First-principles data

tetragonal Co3NiCu2 in P4mm, +1% equibiaxial strain in (001) | r²SCAN | density of electronic states g(E) within roughly 0.2 eV on either side of the Fermi level: 0.653 states/eV per atom | spin polarization near the Fermi level: -59.04 % | largest local magnetic moment (spin contribution): 1.938 μB | elastic strain energy: 1.590 meV atom⁻¹ | avg. in-plane stress (+ = tension): 2.372 GPa
Pb2FeNbO6 in Fm-3m, +2.4% uniaxial strain along [110], other dimensions held | MVS (remark: not the ground state) | net magnetic moment μ: 0.50 μB/atom
rhombohedral Pt3O8 in R-3, (0001)-plane biaxial strain: +2%, cell clamped out of plane | PET-OMAD-S (machine-learned potential) | elastic strain energy: 7.876 meV atom⁻¹ | avg. in-plane stress (+ = tension): 5.529 GPa
tetragonal Os2PO5 in I41/amd | CHGNet 0.3.0 (machine-learned potential) | V/N: 11.8 Å³ per atom
WCl6 in R-3, +6.75% shear strain between [1-100] and [11-20] | r2SCAN+D3(BJ) | directional harmonic mean hole mass ⟨1/mh*⟩⁻¹: 2.759 mₑ | elastic strain energy: 2.788 meV atom⁻¹ | stress in shear: 0.512 GPa
orthorhombic TiPSe in Immm | PET-OMat-S (machine-learned potential) | Voigt–Reuss–Hill shear modulus: 65.85 GPa | Hill-averaged Young's modulus: 162.4 GPa | Poisson's ratio (Voigt–Reuss–Hill average): 0.233 | isotropic aggregate VP: 6.038 km/s | transverse elastic wave velocity in the polycrystal: 3.561 km/s | elastic-constant Debye temperature TD: 458.5 K
MgHg5Se6 in R32 | PBEsol | V/N: 28.0 Å³ per atom
triclinic Sn2S3Se in P-1, -3.6% equibiaxial strain in (001) | PBEsol0 | theoretical direct gap Eg,dir: 1.908 eV